## clean TiN(100) slab, surface Ti atom (bonded to H and 5 N; 0.1 Å below the adsorbate-free surface's top heavy atom; one of 2 alike) beside intact adsorbed SiH4, coverage 0.86 per nm²
RPBE ΔSCF on r2SCAN+rVV10 geometries results
remark: its lab check passed, but had no case like this
core-level Ti 2p3/2 binding-energy shift (relative to the substrate's own line): 0.07 eV